Simulation summary

Crystal; Space group; Case; Method; Remark; Result
M-phase (P21/c) HfO2 (110) film with 8 layers of metal ions and vacuum on both sides; -; 38 Å² surface cell with 3 O chemisorbed on each side of the slab in a peroxide configuration; r2SCAN on r2SCAN+rVV10 geometries; not checked against measurements; "surface energy (mean of both faces, relative to the crystal and free O2 at 0 K) 2.4 J/m2; energy relative to the bulk monoclinic (P21/c) phase and free O2 at 0 K 700.3 meV per cation; energy change from the bare film (per O added as a peroxide, taking up O2, negative if favorable) 0.557 eV; magnitude of the difference between its faces' vacuum levels 0.01 eV"
carbon; Fd-3m; Mo interstitial defect (Mo_{i}); HSE06 hybrid DFT; "a lower state may be missing; not converged with the cell's size; this method missed its lab check on levels"; "zero phonon line (electron capture at charge +1) 4.48 eV; relaxation energy (electron capture at charge +1) 0.42 eV; mean phonon energy (electron capture at charge +1) 106 meV; lower bound on the Huang Rhys factor (electron capture at charge +1) 4.0; classical barrier to nonradiative capture (electron capture at charge +1) 9.81 eV; emission peak if radiative (electron capture at charge +1) 4.06 eV"
carborundum; P6_3mc; twin-like I3 (T2) stacking fault on (0001) planes, with a periodicity of 50 Å; r2SCAN meta-GGA; "not checked against measurements; a shift away from the gap comes only from the repetition"; "calculated band gap narrowing -0.006 eV; valence band edge relative to the perfect crystal's 0.036 eV; conduction band edge relative to the perfect crystal's 0.042 eV"
Cl on O's site in amorphous In-Ga-Zn oxide (In:Ga:Zn = 4:1:1); -; mean over sites, Fermi level at the conduction band minimum, against ½Cl2 and ½O2; HSE06 hybrid DFT; "a learned potential made the glass; not checked against measurements; some sites trap no further electrons"; formation energy (charge +1) 1.72 eV
cobalt disilicide; Fm-3m; substitutional H (H_Si) in the off-centre configuration; r2SCAN meta-GGA; -; "relaxation volume (192-site supercell) -4.2 Å³; distance from the defect atom to the nearest Si atom 1.70 Å; displacement of the H defect atom from the center of its site 1.07 Å; Bader charge of the H defect atom -0.45 e"
aqueous half-reaction [RuOF5]⁻ + 2 H⁺ + 2 e⁻ ⇌ [RuF5(H2O)]⁻; -; -; PBE0-D3(BJ)/SMD//B3LYP-D4 with no outer waters; "the same calculation in ωB97M-V/SMD missed its lab check; the method's mean absolute error on like measurements is 0.38 V; a closed shell was kept, though an open one is lower"; standard reduction potential vs SHE 1.72 V
a-SiO2 (4.1 OH/nm²); -; "reaction O-H* + Mo(cht)(CO)3 → O-Mo(CO)3(cht·H)* (Mo(cht)(CO)3 = tricarbonyl(cycloheptatriene)molybdenum) at a full inhibitor layer of (dimethylamino)trimethylsilane (bound by SiMe3(NMe2) + H* → SiC3H9* + C2H7N; 2.8 per nm²), less one molecule per cell,, 1.45 nm² surface unit cell"; optB88-vdW//r2SCAN+rVV10; "not checked against measurements; from a constrained structure, not a true saddle; one patch of a glass that a learned potential made; the slab has a lower form"; "transition-state energy (relative to the separated reactants) 0.47 eV; activation barrier (from the adsorbed state) 1.47 eV; shift of the transition-state energy by the inhibitor (inhibited less uninhibited surface, each at its best site) 0.73 eV"
zinc-blende GeSi; F-43m; In on Si's site, ordered model, charge -1; HSE06 hybrid DFT; -; on-site force constant of In (in any direction) 11.0 eV/Å²
a-Al2O3 (7.2 OH/nm²); -; full inhibitor layer of 1,2-ethanedithiol (bound by ethanedithiol + OH* → C2H5S2* + H2O), lateral cell area 1.11 nm², 2.7 molecules per square nanometre; ωB97M-V//r2SCAN+rVV10; "r2SCAN+rVV10 missed its lab check on layers' densities and losses; one patch of a glass that a learned potential made; the full layer is unfavourable at 200 °C and 100 Pa; the slab has a lower form"; "mean reaction energy per molecule -0.16 eV; reaction energy of putting back the most weakly held molecule 0.14 eV"
dissociative electron ionisation of an isolated CO(OH)2 molecule into HOCO⁺, neutral OH and 2 outgoing electrons; -; parent molecule: carbonic acid; r2SCAN-D4//ωB97X-D3(BJ); -; thermochemical threshold energy at 0 K 12.76 eV
gas-phase dissociative ionization e⁻ + SiCl3(OPh) → SiCl2(OPh)⁺ + Cl + 2 e⁻; -; -; PBE0-D3(BJ)//ωB97X-D3(BJ); not checked against measurements; thermochemical threshold energy at 0 K 12.02 eV
H-terminated GaN(0001); -; reaction H* + H* → H2(g) (recombinative desorption) at two neighbouring top atoms (Sc-H and Ga-H), H-covered to 0.75 monolayer, 1.05 nm² periodic surface cell; RPBE//r2SCAN+rVV10; r2SCAN+rVV10 missed its lab check on barriers; "activation barrier 0.86 eV; reverse barrier (from the adsorbed products) 0.38 eV; overall barrier (largest rise from any state to a later one, desorption included) 0.86 eV"
initially bare W(110), after adsorbing 3.5 O per nm²; -; removal of one surface atom as WO2(g), 0.85 nm² cell; rev-vdW-DF2//r2SCAN+rVV10; "not checked against measurements; an upper bound"; removal energy (at the easiest site found, with any ligands taken from the surface) 10.09 eV
RuAl; Pm-3m; in compression along [111], other stresses relaxed; r2SCAN meta-GGA; past the first instability in r2SCAN; "strain energy (at 12% compressive strain) 309.8 meV/atom; strain energy (at 14% compressive strain) 452.3 meV/atom; strain energy (at 16% compressive strain) 632.4 meV/atom; strain energy (at 18% compressive strain) 855.6 meV/atom; strain energy (at 20% compressive strain) 1128.4 meV/atom; strain energy (at 22% compressive strain) 1460.0 meV/atom"
Al/F co-substituted polar orthorhombic ZrO2, Al at 3.12% of the cation sublattice and F at 1.56% of the anion sublattice; -; stress-free cell, one SQS of composition Zr31AlO63F, uniform +P to -P reversal, polar ↔ spacer layers; r2SCAN+rVV10; "not checked against measurements; the band's highest image may be no saddle; another path to the same state is lower"; switching barrier 95.4 meV per formula unit
hydrogenated amorphous silicon carbide (SiC:H) with 42% H (modelled as Si40C44H60); -; reaction Si-H + NH3 → Si-NH2 + H2 of one molecule with one Si-H bond, at one 1.49 Å bond picked as typical, with the attacked Si bonded to 1 H, 2 C and 1 Si, and the leaving H to 1 Si, in the product; r2SCAN+rVV10; the glass is a bond-switching model; distance from the attacked Si to the molecule's N 1.72 Å